Calculated properties

Crystal & Space group & Case & Method & Work function φ [eV] \\
\hline
Mo2Gd2C3 & C2/m, #12 & (100) slab, top layer Gd, then Mo & DFT (r2SCAN) & 3.56 \\
RhY6Te2 & Pnma, #62 & (001) slab, top layer Te, then Y and Y & r2SCAN+rVV10 & 3.26 \\